First-principles data

When an In atom (with a share of the trapped electrons; neighbours O at 2.01, 2.18 and 2.21 Å; nearest metal In at 2.77 Å; 2.19 Å from the defect) at an O vacancy (charge 0; the missing O was bonded to 2 In and 1 Zn; nearest metals In at 2.1 Å, In at 2.2 Å, Zn at 2.5 Å, Zn at 2.8 Å and Zn at 3.6 Å) in a-InGaZnO₄ (low density, 4.75 g/cc) is calculated with r2SCAN meta-GGA (remark: such values missed their lab check, which had only other elements; a learned potential made the glass), the quadrupole coupling C_Q of ¹¹⁵In is -377 MHz and the field-gradient asymmetry η is 0.78.